Simulation summary

formation of rearranged Al(O2CH)⁻ and neutral O2CH by DEA to gaseous Al(O2CH)2
functional: ωB97M-V//ωB97X-D3(BJ)
remark: not checked against measurements
thermochemical threshold energy at 0 K: 3.75 eV

a-Si3N4 surface bearing 4.3 NH2 groups and 4.3 NH groups per nm², tricarbonyl(1,3-cyclohexadiene)ruthenium adsorbed on a full inhibitor layer of acetylacetone (enol) (bound by Hacac + NH2* → C5H7O2* + NH3; 3.4 per nm²), 1.16 nm² supercell
functional: transition-state theory on optB88-vdW//r²SCAN+rVV10
remark: not checked against measurements; one patch of a glass that a learned potential made; the slab has a lower form; with estimated vibrations
log10 of the rate constant of molecular desorption in s⁻¹ (150 °C): 10.0
log10 of the rate constant of molecular desorption in s⁻¹ (250 °C): 11.5
log10 of the rate constant of molecular desorption in s⁻¹ (350 °C): 12.6

gas-phase reaction MoBr5 + SiH4 → MoHBr4 + SiH3Br
functional: transition-state theory on ωB97M(2)//PBE0-D3(BJ)
remark: not checked against measurements
log10 of the rate per molecule in s⁻¹ under 100 Pa of the co-reactant (200 °C): -4.0
log10 of the rate per molecule in s⁻¹ under 100 Pa of the co-reactant (300 °C): -2.9
log10 of the rate per molecule in s⁻¹ under 100 Pa of the co-reactant (400 °C): -2.1

slab model of the monoclinic HfO2 (001) surface (P21/c, free-standing, 12 cation layers), unpassivated
functional: r²SCAN+rVV10
remark: the same calculation in HSE06 missed its lab check; the k-mesh can miss a band edge
ionisation energy (from the bulk band edge, mean of both faces): 7.74 eV